Simulation summary

Within DD-PBE0, Cl_O in a-InGaZnO4 (oxygen position formerly bound to one zinc (1.97 Å) and three indium atoms (2.06, 2.20, 2.21 Å)) (remark: a learned potential made the glass; not checked against measurements; one site in one model) is found to have a ΔE for filling V_O with ½Cl2 (q = 0 → +1, E_F = E_CBM, negative if favorable) of -0.75 eV and a ΔE for filling V_O with ½Cl2 (q = +2 → +1, E_F = E_CBM, negative if favorable) of -2.08 eV.